Simulation summary

Within GGA-PBEsol, intermetallic Ta3Ag2 (space group I4/mmm) is found to have an incompressibility of 181 GPa.

Within GW (G₀W₀@PBE), Ba-site Pb in barium strontium oxide (BaSr3O4) (space group Cmmm) (1 in 4) is found to have a computed width of the largest electronic gap close to E_F of 3.732 eV and a computed HOMO-LUMO gap of 3.732 eV.

zirconium rhodium copper silicide (ZrRhCuSi2) (space group I-4m2) was studied in BLYP (remark: doubtful: it includes the strain energy of another functional's geometry), where its formation energy equals -0.53 eV atom⁻¹.

The (110) surface of Au5Cu (space group P4/mmm) (6.1 Å film) was studied in GGA-PBEsol, where its vacuum work function equals 5.19 eV.

strontium calcium yttrium oxide (SrCaY4O8) (space group F-43m) was studied in GGA-PBEsol, where its longitudinal sound speed in the polycrystalline material equals 6.242 km s⁻¹, its shear sound speed (polycrystalline) equals 3.112 km s⁻¹ and its Debye temperature (elastic) equals 413.3 K.

Fe-site Co in intermetallic RuFeIr6 (space group P4/mmm) (1 in 4) was studied in r²SCAN, where its DOS near E_F (about ±0.4 eV) equals 0.857 states/eV per atom, its spin polarization near E_F equals 2.85 %, its total spin magnetic moment of the cell equals 1.338 μB and its largest local magnetic moment (spin contribution) equals 3.352 μB.

MgZrSb (space group I4/mmm) was studied in GGA-PBEsol, where its incompressibility equals 73 GPa.

S substituting for O in Ba2LiOsO6 (space group Fm-3m) (16.7% S) was studied in LDA, where its DOS near E_F (about ±0.4 eV) equals 0.522 states/eV per atom.

Within HSEsol, the (010) facet of beryllium mercury telluride (BeHg5Te6) (space group Cm) (20.2 Å film) is found to have a computed lowest direct bandgap of 0.916 eV.

The (110) surface of AuPb3 (space group I-42m) (8.5 Å film) was studied in GGA-PBEsol, where its mean NN distance equals 2.965 Å, its film thickness (nucleus to nucleus) equals 6.425 Å and its min. internuclear distance equals 2.925 Å.

intermetallic TiMnFeCo (space group F-43m) was studied in GGA-PBEsol, where its V/N equals 11.7 Å3/atom.

intermetallic Pt2Pd5 (space group C2/m) was studied in r²SCAN, where its min. internuclear distance equals 2.745 Å.

A 2D sheet of aluminum indium selenide (AlIn2Se3) (space group P1) (1 layer) was studied in TM, where its electron affinity (EA) equals 3.80 eV.

The (11-20) facet of cesium scandium cadmium chloride (CsScCdCl6) (space group P312) (10.0 Å film) was studied in r²SCAN, where its ionization potential equals 7.63 eV.

Within r²SCAN, a neutral In vacancy (site 2 of 2) in indium aluminum nitride (In3Al2N5) (space group Imm2) (30-atom cell) is found to have a total spin magnetic moment of the cell of 3 μB and a largest local magnetic moment (spin contribution) of 0.672 μB.

A neutral Te vacancy (site 3 of 5) in Bi3SbSTe5 (space group Cm) (30-atom cell, from the pure elements) was studied in r2SCAN+D3(BJ), where its ΔE_f equals 1.75 eV.